- cubic Y2O3 in No. 206, Zn interstitial defect (Zn_i): DD-RSH-CAM (remark: the guest may have taken a host atom's site) distance from the Zn atom to its nearest neighbour, O (charge -2) 2.30 Å
- cuprite (Cu2O), substitutional Zn on the Cu site (Zn_Cu): HSE06 distance from the Zn atom to its nearest neighbour, O (charge +1) 1.85 Å, displacement of the Zn atom from the lattice site (charge +1) 0.20 Å, distance from the Zn atom to its nearest neighbour, O (charge 0) 1.95 Å, displacement of the Zn atom from the lattice site (charge 0) 0.62 Å, distance from the Zn atom to its nearest neighbour, O (charge -1) 2.02 Å, displacement of the Zn atom from the lattice site (charge -1) 0.62 Å
- alpha-SnO in No. 129, substitutional Zn on the Sn site (Zn_Sn): DD-RSH-CAM distance from the Zn atom to its nearest neighbour, O (charge 0) 2.01 Å, displacement of the Zn atom from the lattice site (charge 0) 0.57 Å
- HfZrO4 in No. 65, Zn interstitial defect (Zn_i): r²SCAN distance from the Zn atom to its nearest neighbour, O (charge +1) 1.92 Å
- rutile SnO2, Zn interstitial defect (Zn_i): HSE06 distance from the Zn atom to its nearest neighbour, O (charge +2) 1.90 Å
- α-quartz GeO2 in No. 152, substitutional Zn on the Ge site (Zn_Ge): r²SCAN (remark: this charge state isn't settled) distance from the Zn atom to its nearest neighbour, O (charge +4) 2.00 Å, displacement of the Zn atom from the lattice site (charge +4) 2.47 Å, distance from the Zn atom to its nearest neighbour, O (charge +3) 1.90 Å, displacement of the Zn atom from the lattice site (charge +3) 2.28 Å, distance from the Zn atom to its nearest neighbour, O (charge +2) 1.84 Å, displacement of the Zn atom from the lattice site (charge +2) 2.12 Å
- ceria (CeO2) in No. 225, Zn interstitial defect (Zn_i): HSE06 distance from the Zn atom to its nearest neighbour, O (charge +2) 2.04 Å, distance from the Zn atom to its nearest neighbour, O (charge +1) 2.04 Å
- tetragonal BaTiO3 in P4mm, Zn on Ba's site: HSE06 (remark: the perfect host is probably unstable at 0 K) distance from the Zn atom to its nearest neighbour, O (charge 0) 2.02 Å, displacement of the Zn atom from the lattice site (charge 0) 1.17 Å